First-principles data

Task: estimate the GGA-PBEsol result for a neutral C vacancy (site 1 of 3) in monoclinic V6C5 (C2/m) (33-atom cell).
Answer: density of states within about 0.4 eV of the Fermi level 0.500 states/eV per atom

Task: estimate the SOGGA result for Cl substituting for F in MgTl2MnF6 (Fm-3m) (1 in 18).
Answer: net spin moment of the cell 15 μB and largest spin moment on one atom 4.563 μB

Q: What does GAM give for phosphorus at the silicon position (P(Si)) (site 10 of 10) in SnSi10C (Pm) (1/40 substitution) (remark: doubtful: it includes the strain energy of another functional's geometry)?
A: The substitution energy is 0.08 eV.

Q: What does LDA give for antimony at the selenium position (Sb(Se)) in GaInAg2Se2Te2 (C2) (1/8 substitution) (remark: doubtful)?
A: The net spin moment of the cell is 0.000 μB and the largest spin moment on one atom is 0.000 μB.

Q: What does HSE give for neutral antisite selenium on the sulfur sublattice (Se(S)) (site 1 of 6) in Hg3Cd4S6Se (R3m) (42-atom host supercell)?
A: The calculated gap between filled and empty levels is 0.661 eV.

Q: What does WC give for MoTi5C6 (C2/m)?
A: The density of states within about 0.4 eV of the Fermi level is 0.289 states/eV per atom.

Q: What does HSE give for BeSr3N2O (P4/mmm)?
A: The calculated band gap is 2.05 eV.

Q: What does HSE give for a (110) slab of CaSr2BN3 (P4/mmm) (5.2 Å thick layer)?
A: The electron affinity is 1.43 eV.

Q: What does r²SCAN give for CsRbIn2O2 (Cm)?
A: The calculated band gap is 1.08 eV.

Q: What does r²SCAN give for In3Se4 (R-3m)?
A: The density of states within about 0.4 eV of the Fermi level is 0.193 states/eV per atom.

Q: What does HSE give for indium at the titanium position (In(Ti)) (7-fold site) in Ti3B4 (C2/m) (1/15 substitution)?
A: The density of states within about 0.4 eV of the Fermi level is 0.237 states/eV per atom.

Task: estimate the PBEsol+D3(BJ) result for Hg substituting for Al (site 4 of 6) in GaAl6P6Sb (Cm) (1 in 18).
Answer: calculated gap between filled and empty levels 0.000 eV